Simulation summary

| formula | symmetry | system | theory | total magnetic moment change ΔM upon vacancy formation [μB] |
|---|---|---|---|---|
| monoclinic KMg2V4Si8O24 | No. 12 | neutral v_{K} center | DFT (r2SCAN) | 0.00 |